We ran DFT-r2SCAN on Ba2Zn2In intermetallic in Cmmm, No. 65 and found that its avg. Bader vol. (Ba) is 30.4 Å3, its avg. Bader vol. (Zn) is 28.5 Å3 and its avg. Bader vol. (In) is 45.0 Å3.
When Y4CTe in C2/c, No. 15 is calculated with DFT-r2SCAN, the avg. Bader vol. (Y) is 23.9 Å3, the avg. Bader vol. (C) is 21.6 Å3 and the avg. Bader vol. (Te) is 42.7 Å3.
When La2ScAl3 intermetallic in R-3m, No. 166 is calculated with DFT-r2SCAN, the avg. Bader vol. (La) is 25.6 Å3, the avg. Bader vol. (Sc) is 13.8 Å3 and the avg. Bader vol. (Al) is 27.1 Å3.
We ran r2SCAN+rVV10 on YAuSnSeS2 in Cmcm, No. 63 and found that its avg. Bader vol. (Y) is 14.6 Å3, its avg. Bader vol. (Au) is 25.3 Å3, its avg. Bader vol. (Sn) is 22.3 Å3, its avg. Bader vol. (Se) is 30.1 Å3 and its avg. Bader vol. (S) is 28.3 Å3.
When the silver copper gallium telluride AgCu2GaTe4 in I-42m, No. 121 is calculated with r2SCAN+rVV10, the avg. Bader vol. (Ag) is 23.8 Å3, the avg. Bader vol. (Cu) is 16.6 Å3, the avg. Bader vol. (Ga) is 18.2 Å3 and the avg. Bader vol. (Te) is 35.4 Å3.
When NiRhPt2 in P4/mmm is calculated with DFT-r2SCAN, the avg. Bader vol. (Ni) is 9.9 Å3, the avg. Bader vol. (Rh) is 13.7 Å3 and the avg. Bader vol. (Pt) is 15.9 Å3.
When the rubidium zinc gold selenide RbZnAuSe2 in Cmme, No. 67 is calculated with r2SCAN+rVV10, the avg. Bader vol. (Rb) is 29.0 Å3, the avg. Bader vol. (Zn) is 13.9 Å3, the avg. Bader vol. (Au) is 26.9 Å3 and the avg. Bader vol. (Se) is 32.3 Å3.
When Dy4GaSbS9 in Aea2, No. 41 is calculated with DFT-r2SCAN, the avg. Bader vol. (Dy) is 15.7 Å3, the avg. Bader vol. (Ga) is 12.0 Å3, the avg. Bader vol. (Sb) is 21.6 Å3 and the avg. Bader vol. (S) is 25.9 Å3.
When Y2At3 in C2/m, No. 12 is calculated with r2SCAN+rVV10, the avg. Bader vol. (Y) is 24.4 Å3 and the avg. Bader vol. (At) is 52.3 Å3.
We ran DFT-r2SCAN on Sc3CoAl3Sn2 intermetallic in P-62m, No. 189 and found that its avg. Bader vol. (Sc) is 12.1 Å3, its avg. Bader vol. (Co) is 27.3 Å3, its avg. Bader vol. (Al) is 12.3 Å3 and its avg. Bader vol. (Sn) is 35.1 Å3.
When the bismuth copper oxide Bi3CuO6 in P21, No. 4 is calculated with r2SCAN+U, the avg. Bader vol. (Bi) is 18.2 Å3, the avg. Bader vol. (Cu) is 12.0 Å3 and the avg. Bader vol. (O) is 14.2 Å3.
When cubic YHO in F-43m, No. 216 is calculated with DFT-r2SCAN, the avg. Bader vol. (Y) is 12.8 Å3, the avg. Bader vol. (O) is 15.2 Å3 and the avg. Bader vol. (H) is 8.7 Å3.
We ran DFT-r2SCAN on CaRhGe3 in Cmmm and found that its avg. Bader vol. (Ca) is 13.9 Å3, its avg. Bader vol. (Rh) is 21.6 Å3 and its avg. Bader vol. (Ge) is 21.4 Å3.
When the manganese cobalt germanide Mn2Co3Ge in P-3m1, No. 164 is calculated with DFT-r2SCAN, the avg. Bader vol. (Mn) is 10.2 Å3, the avg. Bader vol. (Co) is 11.8 Å3 and the avg. Bader vol. (Ge) is 13.2 Å3.
When the palladium gallium antimonide Pd6Ga2Sb in P-62m, No. 189 is calculated with DFT-r2SCAN, the avg. Bader vol. (Pd) is 16.9 Å3, the avg. Bader vol. (Ga) is 12.5 Å3 and the avg. Bader vol. (Sb) is 16.1 Å3.
We ran DFT-r2SCAN on Sr6V9O2S22 in P-1, No. 2 and found that its avg. Bader vol. (Sr) is 18.8 Å3, its avg. Bader vol. (V) is 9.0 Å3, its avg. Bader vol. (O) is 16.2 Å3 and its avg. Bader vol. (S) is 26.3 Å3.